First-principles data

According to r2SCAN, Sc2AgAu (P4/mmm) has a g(EF) of 0.66 per eV per atom. According to r2SCAN, Sr3IrAu (C2/m) has a maximum local spin magnetic moment μ_spin within a sphere of 0.26 μ_B. At the r2SCAN+U level, La2Mo2O7 (Pnnm) shows a me* (DOS) of 5.5 m_e, an effective density of states for electrons at T = 300 K of 3.2e+20 per cm³, an energy of the next same-spin conduction band above the lowest conduction band of 0.00 eV, a hole effective mass of 5.4 m_e, a mdh* of 12 m_e and a valence-band effective DOS at 300 K of 9.9e+20 per cm³. According to r2SCAN, ScMg2In (Cmcm) has a spectral reflectance R(λ) at 450 nm of 52 %, a spectral reflectance R(λ) at 550 nm of 58 %, a spectral reflectance R(λ) at 633 nm of 61 % and a spectral reflectance R(λ) at 650 nm of 62 %. According to r2SCAN, Cu2ZnSnSeS3 (P1) has a me* (DOS) of 0.11 m_e, an effective density of states for electrons at T = 300 K of 8.6e+17 per cm³, a gap to the next-higher conduction band of 1.60 eV, a hole effective mass of 0.73 m_e, a mdh* of 1.0 m_e and a valence-band effective DOS at 300 K of 2.5e+19 per cm³. At the r2SCAN level, Ti5AuZn6 (Immm) shows an average Bader volume of Ti of 12.1 Å³, an average Bader volume of Au of 22.1 Å³ and an average Bader volume of Zn of 17.0 Å³. At the r2SCAN+rVV10 level, K2TiBr2Cl4 (I4/mmm) shows an energy separation between the two highest valence bands of 0.00 eV. At the r2SCAN+rVV10 level, KLiThBr6 (P-31c) shows a principal component of the electric field gradient at the bromine site of 6.05 ×10²¹ V/m², an asymmetry parameter η of the Br EFG tensor of 0.90, a magnitude of the Br quadrupole coupling constant of 45.2 MHz and a highest nuclear quadrupole resonance frequency of bromine of 25.5 MHz.